First-principles data

compound & system & theory & remark & C_Q(¹⁷O) [MHz] \\
\hline
InGaZnO4 in the amorphous state & O atom (bonded to 2 Ga and 1 Zn; 3.45 Å from the defect) at interstitial H (charge -1; as H on metal; nearest metals Zn at 1.6 Å, Ga at 1.9 Å, Zn at 2.7 Å, Zn at 3.0 Å and Zn at 3.6 Å) & HSE06 on r²SCAN geometries & such values missed their lab check; a learned potential made the glass; usually not the lowest form at this charge & 3.88 \\